r2SCAN gives a Ga atom (neighbours O at 1.88, 1.88, 1.92, 1.93 and 2.14 Å; nearest metal Ga at 2.85 Å; 4.86 Å from the defect) at an O vacancy (charge +1; the missing O was bonded to 3 Ga; nearest metals Ga at 1.6 Å, Ga at 2.3 Å, Ga at 2.5 Å, Ga at 2.9 Å and Ga at 3.3 Å) in amorphous GaZnO_x (Ga/Zn = 5/1) (remark: not checked against measurements; a learned potential made the glass; it may ionize in a larger cell; this method's Ga and In couplings were 30 to 70% too small in two measured radicals; the isotropic part lacks core polarization; this form is never the stable one in HSE06) an isotropic hyperfine parameter for ⁶⁹Ga of 77.9 MHz, a smallest-magnitude principal value of the ⁶⁹Ga hyperfine tensor of 76.5 MHz, a gallium-69 principal hyperfine parameter A of intermediate magnitude of 76.7 MHz and a gallium-69 principal hyperfine parameter A of largest magnitude of 80.4 MHz.

HSE06 on r2SCAN geometries gives a Ga atom (neighbours O at 1.82, 1.83, 1.87 and 1.88 Å; nearest metal Ga at 2.91 Å; 4.63 Å from the defect) at an O vacancy (charge +1; the missing O was bonded to 3 Ga; nearest metals Ga at 1.9 Å, Ga at 1.9 Å, Ga at 2.1 Å, Ga at 3.5 Å and Ga at 3.6 Å) in amorphous In-Ga-Zn oxide (In:Ga:Zn = 1:3:2) (remark: not checked against measurements; a learned potential made the glass; this method's Ga and In couplings were 30 to 70% too small in two measured radicals; the isotropic part lacks core polarization; this form is never the stable one in HSE06) an isotropic hyperfine parameter for ⁶⁹Ga of 56.3 MHz, a smallest-magnitude principal value of the ⁶⁹Ga hyperfine tensor of 54.3 MHz, a gallium-69 principal hyperfine parameter A of intermediate magnitude of 54.5 MHz and a gallium-69 principal hyperfine parameter A of largest magnitude of 60.0 MHz.

r2SCAN gives a Ga atom (neighbours O at 1.82, 1.88, 1.90, 1.91 and 2.34 Å; nearest metal Ga at 2.77 Å; 4.6 Å from the defect) at an O vacancy (charge +1; the missing O was bonded to 3 Ga; nearest metals Ga at 1.8 Å, Ga at 1.8 Å, Ga at 2.1 Å, Ga at 3.6 Å and Ga at 3.7 Å) in amorphous InGaO_x (In/Ga = 1/5) (remark: not checked against measurements; a learned potential made the glass; this method's Ga and In couplings were 30 to 70% too small in two measured radicals; the isotropic part lacks core polarization; this form is never the stable one in HSE06) an isotropic hyperfine parameter for ⁶⁹Ga of 119 MHz, a smallest-magnitude principal value of the ⁶⁹Ga hyperfine tensor of 116 MHz, a gallium-69 principal hyperfine parameter A of intermediate magnitude of 116 MHz and a gallium-69 principal hyperfine parameter A of largest magnitude of 123 MHz.

r2SCAN predicts that a Ga atom (neighbours O at 1.83, 1.85, 1.85 and 1.86 Å; nearest metal Ga at 3.12 Å; 4.41 Å from the defect) at an O vacancy (charge +1; the missing O was bonded to 1 In and 2 Ga; nearest metals Ga at 1.7 Å, Ga at 2.2 Å, In at 2.5 Å, Ga at 3.1 Å and Ga at 3.4 Å) in amorphous In-Ga-Zn oxide (In:Ga:Zn = 1:4:1) (remark: not checked against measurements; a learned potential made the glass; this method's Ga and In couplings were 30 to 70% too small in two measured radicals; the isotropic part lacks core polarization; this form is never the stable one in HSE06) has an isotropic hyperfine parameter for ⁶⁹Ga of 57.0 MHz, a smallest-magnitude principal value of the ⁶⁹Ga hyperfine tensor of 53.7 MHz, a gallium-69 principal hyperfine parameter A of intermediate magnitude of 54.1 MHz and a gallium-69 principal hyperfine parameter A of largest magnitude of 63.0 MHz.

LAK on r2SCAN geometries predicts that a Ga atom (neighbours O at 1.81, 1.84, 1.86 and 1.89 Å; nearest metal Zn at 2.83 Å; 3.3 Å from the defect) at interstitial H (charge 0; as H on metal; nearest metals Zn at 1.6 Å, Zn at 1.7 Å, Zn at 2.6 Å, Zn at 2.7 Å and Ga at 3.3 Å) in amorphous Ga-Zn oxide (Ga:Zn = 1:5) (remark: a learned potential made the glass; the structure isn't a minimum in HSE06; the isotropic part lacks core polarization; this form is never the stable one in HSE06) has an isotropic hyperfine parameter for ⁶⁹Ga of -23.1 MHz, a smallest-magnitude principal value of the ⁶⁹Ga hyperfine tensor of -21.7 MHz, a gallium-69 principal hyperfine parameter A of intermediate magnitude of -23.5 MHz and a gallium-69 principal hyperfine parameter A of largest magnitude of -24.0 MHz.

r2SCAN gives a Ga atom (neighbours O at 1.81, 1.83 and 1.89 Å; nearest metal In at 2.97 Å; 1.86 Å from the defect) with the most spin in its sphere at an O vacancy (charge +1; the missing O was bonded to 3 In and 1 Ga; nearest metals Ga at 1.9 Å, In at 2.1 Å, In at 2.4 Å, In at 2.5 Å and In at 3.7 Å) in amorphous InGaO_x (In/Ga = 3/1) (remark: not checked against measurements; a learned potential made the glass; this method's Ga and In couplings were 30 to 70% too small in two measured radicals; the isotropic part lacks core polarization; this form is never the stable one in HSE06) an isotropic hyperfine parameter for ⁶⁹Ga of 991 MHz, a smallest-magnitude principal value of the ⁶⁹Ga hyperfine tensor of 938 MHz, a gallium-69 principal hyperfine parameter A of intermediate magnitude of 942 MHz and a gallium-69 principal hyperfine parameter A of largest magnitude of 1094 MHz.

r2SCAN gives the metal with the most spin at an O vacancy holding one H (charge 0; with one electron trapped on metals) in amorphous GaZnO_x (Ga/Zn = 2/1) (remark: not checked against measurements; a learned potential made the glass; this method's Ga and In couplings were 30 to 70% too small in two measured radicals; the isotropic part lacks core polarization; such forms are almost never the stable ones; some sites may ionize in a larger cell) an isotropic ⁶⁹Ga hyperfine coupling (mean over 13 sites where that is Ga) of 2181 MHz, an isotropic ⁶⁹Ga hyperfine coupling (lowest of 13 sites where that is Ga) of 1029 MHz, an isotropic ⁶⁹Ga hyperfine coupling (highest of 13 sites where that is Ga) of 3691 MHz and a scatter (1σ) of the isotropic ⁶⁹Ga hyperfine coupling (over 13 sites where that is Ga) of 918 MHz.

HSE06 on r2SCAN geometries gives a Ga atom (neighbours O at 1.89, 1.91, 1.91, 1.93 and 2.08 Å; nearest metal Ga at 2.81 Å; 4.93 Å from the defect) at an O vacancy (charge +1; the missing O was bonded to 1 In, 1 Ga and 1 Zn; nearest metals Ga at 1.9 Å, Zn at 2.3 Å, In at 2.5 Å, Ga at 3.2 Å and Zn at 3.2 Å) in amorphous 1:2:1 indium-gallium-zinc oxide (remark: not checked against measurements; a learned potential made the glass; this method's Ga and In couplings were 30 to 70% too small in two measured radicals; the isotropic part lacks core polarization; this form is never the stable one in HSE06) an isotropic hyperfine parameter for ⁶⁹Ga of 84.0 MHz, a smallest-magnitude principal value of the ⁶⁹Ga hyperfine tensor of 81.0 MHz, a gallium-69 principal hyperfine parameter A of intermediate magnitude of 81.0 MHz and a gallium-69 principal hyperfine parameter A of largest magnitude of 90.0 MHz.

LAK on r2SCAN geometries gives a Ga atom (neighbours O at 1.83, 1.83, 1.84, 1.96 and 2.25 Å; nearest metal In at 2.95 Å; 3.95 Å from the defect) at interstitial H (charge 0; as H on metal; nearest metals In at 1.9 Å, Ga at 2.3 Å, In at 2.5 Å, Ga at 2.9 Å and In at 3.1 Å) in amorphous InGaO_x (In/Ga = 1/1) (remark: a learned potential made the glass; the structure isn't a minimum in HSE06; the isotropic part lacks core polarization; this form is never the stable one in HSE06) an isotropic hyperfine parameter for ⁶⁹Ga of -32.6 MHz, a smallest-magnitude principal value of the ⁶⁹Ga hyperfine tensor of -27.2 MHz, a gallium-69 principal hyperfine parameter A of intermediate magnitude of -34.8 MHz and a gallium-69 principal hyperfine parameter A of largest magnitude of -35.9 MHz.

r2SCAN predicts that the metal with the most spin at an O vacancy holding one H (charge 0; with one electron trapped on metals) in amorphous 2:3:1 indium-gallium-zinc oxide (remark: not checked against measurements; a learned potential made the glass; this method's Ga and In couplings were 30 to 70% too small in two measured radicals; the isotropic part lacks core polarization; such forms are almost never the stable ones; some sites may ionize in a larger cell) has an isotropic ⁶⁹Ga hyperfine coupling (highest of 4 sites where that is Ga) of 3378 MHz and a scatter (1σ) of the isotropic ⁶⁹Ga hyperfine coupling (over 4 sites where that is Ga) of 889 MHz.

LAK on r2SCAN geometries gives a Ga atom (neighbours O at 1.84, 1.86 and 1.89 Å; H at 1.81 Å; nearest metal Ga at 2.73 Å; 1.75 Å from the defect) at an O vacancy holding one H (charge 0; as H on metal; the missing O was bonded to 3 Ga; nearest metals Ga at 1.7 Å, Ga at 1.8 Å, Ga at 1.9 Å, Ga at 3.3 Å and Ga at 3.3 Å) in Ga2O3 with an amorphous structure (remark: not checked against measurements; a learned potential made the glass; the isotropic part lacks core polarization; this form is never the stable one in HSE06) an isotropic hyperfine parameter for ⁶⁹Ga of 282 MHz, a smallest-magnitude principal value of the ⁶⁹Ga hyperfine tensor of 257 MHz, a gallium-69 principal hyperfine parameter A of intermediate magnitude of 258 MHz and a gallium-69 principal hyperfine parameter A of largest magnitude of 330 MHz.

r2SCAN predicts that the metal with the most spin at an O vacancy (charge +1) in amorphous In-Ga-Zn oxide (In:Ga:Zn = 1:1:4) (remark: not checked against measurements; a learned potential made the glass; this method's Ga and In couplings were 30 to 70% too small in two measured radicals; the isotropic part lacks core polarization; such forms are almost never the stable ones; some sites may ionize in a larger cell) has an isotropic ⁶⁹Ga hyperfine coupling (mean over 9 sites where that is Ga) of 1619 MHz, an isotropic ⁶⁹Ga hyperfine coupling (lowest of 9 sites where that is Ga) of 949 MHz, an isotropic ⁶⁹Ga hyperfine coupling (highest of 9 sites where that is Ga) of 2328 MHz and a scatter (1σ) of the isotropic ⁶⁹Ga hyperfine coupling (over 9 sites where that is Ga) of 420 MHz.

r2SCAN predicts that a Ga atom (neighbours O at 1.83, 1.83 and 1.88 Å; nearest metal Ga at 2.64 Å; 4.57 Å from the defect) with the most spin in its sphere at an O vacancy holding one H (charge 0; as H on metal; the missing O was bonded to 1 In and 2 Ga; nearest metals Ga at 1.6 Å, In at 2.1 Å, Ga at 2.4 Å, In at 3.5 Å and Zn at 3.5 Å) in low-density non-crystalline InGaZnO4 (mass density 5.53 g/cm³) (remark: not checked against measurements; a learned potential made the glass; this method's Ga and In couplings were 30 to 70% too small in two measured radicals; the isotropic part lacks core polarization; this form is never the stable one in HSE06) has an isotropic hyperfine parameter for ⁶⁹Ga of 1327 MHz, a smallest-magnitude principal value of the ⁶⁹Ga hyperfine tensor of 1264 MHz, a gallium-69 principal hyperfine parameter A of intermediate magnitude of 1268 MHz and a gallium-69 principal hyperfine parameter A of largest magnitude of 1448 MHz.

r2SCAN gives a Ga atom (neighbours O at 1.89, 1.90, 1.92 and 1.92 Å; nearest metal Zn at 2.88 Å; 1.65 Å from the defect) at an O vacancy (charge +1; the missing O was bonded to 1 In, 2 Ga and 1 Zn; nearest metals Ga at 1.7 Å, Zn at 1.9 Å, In at 2.5 Å, Ga at 2.7 Å and Ga at 3.0 Å) in amorphous 1:3:6 indium-gallium-zinc oxide (remark: not checked against measurements; a learned potential made the glass; it may ionize in a larger cell; this method's Ga and In couplings were 30 to 70% too small in two measured radicals; the isotropic part lacks core polarization; this form is never the stable one in HSE06) an isotropic hyperfine parameter for ⁶⁹Ga of 449 MHz, a smallest-magnitude principal value of the ⁶⁹Ga hyperfine tensor of 434 MHz, a gallium-69 principal hyperfine parameter A of intermediate magnitude of 436 MHz and a gallium-69 principal hyperfine parameter A of largest magnitude of 478 MHz.

HSE06 on r2SCAN geometries gives a Ga atom (neighbours O at 1.75, 1.83 and 1.83 Å; nearest metal Zn at 2.66 Å; 2.08 Å from the defect) at an O vacancy holding one H (charge 0; as H on metal; the missing O was bonded to 2 Ga and 2 Zn; nearest metals Zn at 1.9 Å, Ga at 2.1 Å, Ga at 2.1 Å, Zn at 2.3 Å and Zn at 3.2 Å) in amorphous GaZnO_x (Ga/Zn = 1/1) (remark: not checked against measurements; a learned potential made the glass; this method's Ga and In couplings were 30 to 70% too small in two measured radicals; the isotropic part lacks core polarization; this form is never the stable one in HSE06) an isotropic hyperfine parameter for ⁶⁹Ga of 438 MHz, a smallest-magnitude principal value of the ⁶⁹Ga hyperfine tensor of 382 MHz, a gallium-69 principal hyperfine parameter A of intermediate magnitude of 383 MHz and a gallium-69 principal hyperfine parameter A of largest magnitude of 551 MHz.

LAK on r2SCAN geometries predicts that a Ga atom (neighbours O at 1.81, 1.81 and 1.85 Å; nearest metal Zn at 2.62 Å; 2.45 Å from the defect) with the most spin in its sphere at an O vacancy holding one H (charge 0; as H on metal; the missing O was bonded to 3 In and 1 Ga; nearest metals In at 1.8 Å, In at 2.4 Å, Ga at 2.5 Å, In at 3.5 Å and In at 3.6 Å) in amorphous 2:1:1 indium-gallium-zinc oxide (remark: not checked against measurements; a learned potential made the glass; the isotropic part lacks core polarization; this form is never the stable one in HSE06) has an isotropic hyperfine parameter for ⁶⁹Ga of 992 MHz, a smallest-magnitude principal value of the ⁶⁹Ga hyperfine tensor of 923 MHz, a gallium-69 principal hyperfine parameter A of intermediate magnitude of 924 MHz and a gallium-69 principal hyperfine parameter A of largest magnitude of 1127 MHz.

LAK on r2SCAN geometries predicts that a Ga atom (neighbours O at 1.79, 1.82 and 1.87 Å; nearest metal Zn at 2.74 Å; 1.77 Å from the defect) with the most spin in its sphere at an O vacancy (charge +1; the missing O was bonded to 1 In, 1 Ga and 2 Zn; nearest metals Ga at 1.8 Å, In at 2.3 Å, Zn at 2.3 Å, Zn at 2.5 Å and Zn at 3.4 Å) in amorphous 4:1:1 indium-gallium-zinc oxide (remark: not checked against measurements; a learned potential made the glass; it may ionize in a larger cell; the isotropic part lacks core polarization; this form is never the stable one in HSE06) has an isotropic hyperfine parameter for ⁶⁹Ga of 1588 MHz, a smallest-magnitude principal value of the ⁶⁹Ga hyperfine tensor of 1520 MHz, a gallium-69 principal hyperfine parameter A of intermediate magnitude of 1522 MHz and a gallium-69 principal hyperfine parameter A of largest magnitude of 1722 MHz.

r2SCAN gives a Ga atom (neighbours O at 1.82, 1.83, 1.88 and 1.92 Å; nearest metal Ga at 3.08 Å; 2.44 Å from the defect) at interstitial H (charge 0; as H on metal; nearest metals In at 2.3 Å, Ga at 2.3 Å, In at 2.4 Å, Ga at 2.4 Å and Ga at 2.9 Å) in amorphous 2:2:1 indium-gallium-zinc oxide (remark: a learned potential made the glass; this method's Ga and In couplings were 30 to 70% too small in two measured radicals; the isotropic part lacks core polarization; this form is never the stable one in HSE06) an isotropic hyperfine parameter for ⁶⁹Ga of -45.2 MHz, a smallest-magnitude principal value of the ⁶⁹Ga hyperfine tensor of -44.2 MHz, a gallium-69 principal hyperfine parameter A of intermediate magnitude of -45.5 MHz and a gallium-69 principal hyperfine parameter A of largest magnitude of -46.0 MHz.